We ran rev-vdW-DF2 on ZnEt2 adsorbed on W(110), with half a layer of O in threefold hollows (2×1) (molecular adsorption, coverage 0.88 nm⁻²) (remark: not checked against measurements; at best metastable, as a reacted form is lower in r2SCAN+rVV10) and found that its E_ads (negative for stable adsorption) is -1.00 eV.
We ran LAK + Boltzmann transport with a constant relaxation time on LaMg2Pd intermetallic in No. 63 (r²SCAN meta-GGA geometry, axes labelled b, c, a from longest to shortest) (remark: the same calculation in r2SCAN missed its lab check on Hall coefficients for a constant mean free path; the mean Hall coefficient's sign depends on the scattering that is assumed; so anisotropic that a polycrystal's value can lie far from the mean) and found that its ordinary Hall coefficient R0 at 295 K in a weak field parallel to a (negative for electron-like carriers) is 0.291 ×10⁻¹⁰ m³/C, its ordinary RH (B ∥ b, B → 0, 295 K) is -3.85 ×10⁻¹⁰ m³/C, its low-field ordinary Hall coefficient RH at 295 K for B ∥ c is -7.75 ×10⁻¹⁰ m³/C and its 295 K ordinary Hall coeff. (low field, avg. over directions, − for electrons, + for holes) is -3.77 ×10⁻¹⁰ m³/C.
We ran PBEsol on HSE06 geometries on the aluminum-oxygen pair (Al_Si–O_i) in beta-Si3N4 in No. 176 (Q = +1, S = 1, ~C1) and found that its summed spin population Σρ(Al) is 0.00 electrons, its summed spin population Σρ(N) is 1.65 electrons, its summed spin population Σρ(O) is 0.33 electrons and its summed spin population Σρ(Si) is 0.02 electrons.
When the reaction Ru(dmbd)* → Ru* + dmbd* on Al-terminated RuAl(100) (dmbd: 2,3-dimethylbutadiene) is calculated with rev-vdW-DF2 (remark: this method puts whole depositions too far uphill), the reaction energy with each species adsorbed separately is 0.71 eV.
We ran HSE06-D3(BJ)//r2SCAN+rVV10 on the reaction Si-H* + MoCl5 → Si-Cl* + MoHCl4 on Si(100)-(2×1), with one H on each dimer atom (1.18 nm² cell) (remark: not checked against measurements) and found that its final-state energy with products adsorbed, relative to reactants at infinite separation is -0.95 eV, its net reaction energy with reactants and products at infinite separation is -0.36 eV and its product desorption energy is 0.59 eV.
When a chlorine interstitial defect (Cl_i) in Al3Y intermetallic in No. 194 is calculated with r2SCAN + defect scattering theory (remark: not checked against measurements), the isotropic average of the dilute-limit defect resistivity per at.% is 47.3 μΩ cm per at.%, the a-axis residual resistivity per atomic percent in the dilute limit is 62.6 μΩ cm per at.% and the out-of-plane (c-axis) residual resistivity per at.%, dilute limit is 16.6 μΩ cm per at.%.
When Al(N(CH3)2)Br2(ads) on Al3Ti(110) with outermost Al layer is calculated with detailed balance with unit sticking on optB88-vdW//rev-vdW-DF2 (remark: the same calculation in rev-vdW-DF2 missed its lab check on binding energies), the log10 of the desorption rate constant in s⁻¹ at 200 °C is -8.2, the log10 of the desorption rate constant in s⁻¹ at 300 °C is -3.6 and the log10 of the desorption rate constant in s⁻¹ at 400 °C is -0.4.
When the etch step *Ti + *OH + HF(g) → *Ti-F + H2O(g) (HF turning OH into H2O, with its F going to Ti; once the site has reacted with 1 HF) on TiO2 termination of the clean tetragonal SrTiO3(001) surface (periodic surface cell, 1.21 nm² in area) is calculated with r2SCAN+rVV10, the zero-point energy contribution to the adsorption energy prior to reaction is 0.06 eV and the zero-point contribution to the reaction energy with reactants and products both at infinite separation is 0.00 eV.
We ran binary-encounter-Bethe (BEB) theory on Hartree-Fock orbitals with an ωB97M-V threshold on gaseous MoCl3(NMe2) (name: trichloro(dimethylamido)molybdenum) (remark: not checked against measurements; Hartree-Fock's electronic state may differ from DFT's) and found that its electron-impact ionisation rate coefficient for Maxwellian electrons at kT = 2 eV is 4.2e-16 m³/s, its electron-impact ionisation rate coefficient for Maxwellian electrons at kT = 3 eV is 3.5e-15 m³/s, its electron-impact ionisation rate coefficient for Maxwellian electrons at kT = 5 eV is 2.4e-14 m³/s and its electron-impact ionisation rate coefficient for Maxwellian electrons at kT = 10 eV is 1.3e-13 m³/s.
When a Zn atom (neighbours O at 1.92, 1.97 and 1.98 Å; nearest metal Zn at 2.87 Å; 1.93 Å from the defect) at an O vacancy (charge +1; the missing O was bonded to 1 In and 2 Zn; nearest metals Zn at 1.9 Å, Zn at 1.9 Å, In at 2.3 Å, Zn at 2.8 Å and Zn at 3.1 Å) in amorphous mixed oxide of indium, gallium and zinc in the atomic proportions 5:1:6 is calculated with HSE06 on r2SCAN geometries (remark: a learned potential made the glass; it may ionize in a larger cell; this form is never the stable one in HSE06), the s-orbital spin population in the atom's PAW sphere is 0.039 electrons, the atomic p spin population (PAW sphere) is 0.038 electrons and the nd↑ − nd↓ in the atom's PAW sphere is 0.007 electrons.
We ran PBE0-D3(BJ)//ωB97X-D3(BJ) on the gas-phase dissociation ReO3Me → ReO3 + CH3 (remark: not checked against measurements) and found that its BDE(0 K) is 3.48 eV.
We ran r2SCAN+rVV10 on vacancy-compensated Al-doped Pca2₁ HfO2 (Al on 12.5% of cation sites, vacancies on 3.12% of O sites) with the dopants filling adjacent cation planes normal to b in turn (stress-free Hf28Al4O62 supercell, uniform ferroelectric switching through the tetragonal phase) (remark: the tetragonal structure is distorted) and found that its volume per cation site (TS) is 32.91 Å^3 and its calculated E_gap (at the transition state) is 4.24 eV.